| Formula | Space group | Method | Remark | Result | observed |
|---|---|---|---|---|---|
| Pu2HBr3 | C2/m | r2SCAN+rVV10 | - | volume 26.3 Å³ per atom | - |
| C6H13Cl2CoN5O4 | P-1 | r2SCAN+rVV10 shifted to the HSE06 gap | - | direct optical absorption onset E_onset at 1 μm⁻¹ 3.04 eV; theoretical absorption onset energy minus bandgap 0.00 eV; direct optical absorption onset E_onset at 10 μm⁻¹ 5.02 eV; coefficient of direct absorption for 589 nm light 0.00 per μm; ideal solar cell efficiency for a 0.5 μm thick absorber with direct absorption only 3.1 % | - |
| Rb4Sm3BiSe8 | R-3m | r2SCAN+rVV10 shifted to the HSE06 gap | - | static refractive index n(0) 2.41; ion-clamped dielectric constant 5.79; real part of the complex refractive index at 589 nm 2.60; optical birefringence (λ → ∞) 0.163; 589 nm birefringence 0.236; reciprocal dispersive power 9.1 | - |
| La3PtIn3Ge2 | P-62m | r2SCAN meta-GGA | - | volume 24.9 Å³ per atom | - |
| MgUI6 | P-31m | HSE06 hybrid DFT | - | theoretical direct band gap 2.45 eV | - |
| MgPtAu | Cmcm | r2SCAN meta-GGA | - | mean atoms-in-molecules (AIM) basin volume for Mg 5.4 Å3; mean atoms-in-molecules (AIM) basin volume for Pt 20.2 Å3; mean atoms-in-molecules (AIM) basin volume for Au 23.7 Å3 | - |
| Sc5Au4Sn | P4/mmm | r2SCAN meta-GGA | - | Sc 3d orbital occupancy per atom 1.9; centroid of the occupied Sc 3d PDOS (EF = 0) -2.36 eV; Au 5d orbital occupancy per atom 9.6; centroid of the occupied Au 5d PDOS (EF = 0) -5.25 eV; Sn 5s orbital occupancy per atom 1.5; centroid of the occupied Sn 5s PDOS (EF = 0) -7.87 eV | - |
| Dy7Ir2Te2 | Imm2 | r2SCAN meta-GGA | 4f levels left out | theoretical band gap with SOC 0.00 eV | - |
| Ca8Rh2Ir | Cm | r2SCAN meta-GGA | - | nearest-neighbour bond length d(Ca–Rh) 2.80 Å; nearest-neighbour bond length d(Ca–Ir) 2.92 Å | - |
| C9H3Cl2NO2S | C2/c | r2SCAN+rVV10 | - | energy above the convex hull 347 meV per atom; cohesive energy 5.24 eV/atom; density 1.89 g cm⁻³ | - |
| C9H13NO10 | P-1 | HSE06 hybrid DFT | - | theoretical direct band gap 4.87 eV; theoretical band gap with SOC 4.87 eV | - |
| Y2HfZn6 | P6/mmm | r2SCAN meta-GGA | - | product of resistivity and electron mean free path along the least favourable axis 22.2 ×10⁻¹⁶ Ω m²; spin polarization P of the electric current -11 % | - |
| AlReCl8 | Cmcm | r2SCAN+rVV10 | - | volume 25.8 Å³ per atom | - |
| RaNbO3 | Pm-3m | r2SCAN meta-GGA | - | ⟨q_Bader⟩(Ra) 1.60 e; ⟨q_Bader⟩(Nb) 2.45 e; ⟨q_Bader⟩(O) -1.35 e | - |
| Sr2Au4Zn2Ga | I4/mmm | r2SCAN meta-GGA | - | Au 5d orbital occupancy per atom 9.8; centroid of the occupied Au 5d PDOS (EF = 0) -4.78 eV; Zn 3d orbital occupancy per atom 10; centroid of the occupied Zn 3d PDOS (EF = 0) -7.54 eV; Ga 4s orbital occupancy per atom 1.5; centroid of the occupied Ga 4s PDOS (EF = 0) -6.58 eV | - |
| RbNaThBr6 | P-31c | r2SCAN+rVV10 | - | formation energy from the elements -1.93 eV/atom | - |
| CaCo2 | Fd-3m | r2SCAN meta-GGA | - | volume 15.7 Å³ per atom | - |
| Li2CaCeF8 | I-4 | r2SCAN+SOC | - | valence-band spin splitting Δv 41 meV; conduction-band spin splitting 8 meV | - |
| AuInGa2 | R3m | r2SCAN meta-GGA | - | 400–700 nm absorption cross section per volume of a sphere in water in the small-particle limit 9.1 μm²/μm³; 700–1350 nm absorption cross section per volume of a sphere in water in the small-particle limit 2.0 μm²/μm³ | - |
| Mn3VCl8 | R-3m | HSE06 hybrid DFT | - | max abs(m) in Mn atomic spheres 4.49 μB; max abs(m) in V atomic spheres 2.50 μB | - |
| Pt3Zn2Al | Cmmm | r2SCAN meta-GGA | - | D(EF) 0.19 per eV per atom | - |
| AuSbS3 | P2_1/c | r2SCAN+rVV10 shifted to the HSE06 gap | - | 589 nm refractive index for polarization 6° off the c-axis 3.36; real part of the refractive index for E ∥ b at 589 nm 3.91; principal refractive index at 589 nm (axis close to the bc-plane normal) 4.20 | - |
| Sc3AlB4 | Pmmm | r2SCAN meta-GGA | - | theoretical bandgap 0.00 eV | - |
| K2PbSc2O6 | C2/m | HSE06 hybrid DFT | - | theoretical direct band gap 3.93 eV; theoretical band gap with SOC 3.85 eV; theoretical lowest direct bandgap including spin-orbit interaction 3.93 eV | - |
| PbNpF6 | Fm-3m | r2SCAN meta-GGA | - | nearest-neighbour bond length d(Np–F) 2.17 Å; nearest-neighbour bond length d(Pb–F) 2.45 Å | - |
| lautarite Ca(IO3)2 | P21/c | r2SCAN meta-GGA | - | energy above the convex hull 0.0 meV per atom; cohesive energy 3.52 eV/atom; density 4.56 g cm⁻³; energy of formation including the spin-orbit interaction -1.104 eV/atom | density 4.519 g/cm³ (lautarite), formation enthalpy -1002.5 kJ/mol (single crystal, 298 K) |
| Tl-2234 (TBCCO-2234) | - | r2SCAN+U | - | mean atoms-in-molecules (AIM) basin volume for Tl 19.0 Å3; mean atoms-in-molecules (AIM) basin volume for Ba 22.5 Å3; mean atoms-in-molecules (AIM) basin volume for Ca 11.1 Å3; mean atoms-in-molecules (AIM) basin volume for Cu 10.7 Å3; mean atoms-in-molecules (AIM) basin volume for O 13.1 Å3 | - |
| La6CoPtAu2 | P2_1/c | r2SCAN meta-GGA | - | Fermi-level DOS projected onto La 5d orbitals (per eV per La atom) 1.20; Fermi-level DOS projected onto La 4f orbitals (per eV per La atom) 0.12; Fermi-level DOS projected onto Co 3d orbitals (per eV per Co atom) 0.42; Fermi-level DOS projected onto Pt 5d orbitals (per eV per Pt atom) 0.13; Fermi-level DOS projected onto Au 5d orbitals (per eV per Au atom) 0.046 | - |
| MgPdPtZn | I-4m2 | r2SCAN meta-GGA | - | ε2 at 3 eV excluding the intraband (Drude) term 8.8; ε2 at 5 eV excluding the intraband (Drude) term 5.4 | - |
| CsRb2CaCl5 | Immm | r2SCAN+rVV10 | - | m*_DOS (electrons) 0.48 m0; effective density of states for electrons at T = 300 K 8.3e+18 per cm³; CB1–CB2 separation 0.94 eV; valence-band hole effective mass 2.7 m0; m*_DOS,h 9.7 m0; valence band effective density of states Nv at 300 K 7.6e+20 per cm³ | - |
| LiCoInF6 | P42nm | r2SCAN+U | - | mean atoms-in-molecules (AIM) basin volume for Li 3.0 Å3; mean atoms-in-molecules (AIM) basin volume for Co 9.3 Å3; mean atoms-in-molecules (AIM) basin volume for In 11.2 Å3; mean atoms-in-molecules (AIM) basin volume for F 14.1 Å3 | - |
| sodium aluminum tetrafluoride | P2_1/c | r2SCAN+SOC | - | valence-band spin splitting Δv 0.00 meV; coefficient α of the SOC-induced valence-band spin splitting 0.00 eV Å; conduction-band spin splitting 0.00 meV; conduction-band spin-splitting coefficient α 0.00 eV Å | - |